DFT results

MACE-MPA-0 (machine-learned potential) gives CuAsO4 (C2/c) a formation energy per atom of -0.99 eV/atom.